Computed values

At the MEAM (force field) level, L1₁-ordered PtCu (at p = 6 GPa) shows a volume of 13.4 Å³/atom.
At the PET-OMAD-S (machine-learned potential) level, lithium cyanamide in I4/mmm, #139 (+2% strain along [001], no Poisson relaxation) shows an energy relative to the unstrained cell of 2.007 meV/atom and a uniaxial stress, positive in tension of 2.728 GPa.